Computed values

trigonal AlIn3P4 [P3m1], (11-20)-oriented surface, 4.1 Å film / PET-OMat-S+D3(BJ) (machine-learned potential) / surface energy: 0.70 J m-2
rhombohedral Cu3InO2 [R-3m], (0001)-oriented surface, 13.0 Å film / DFT (PBE) (remark: doubtful: it includes the strain energy of another functional's geometry) / surface energy: 0.01 J m-2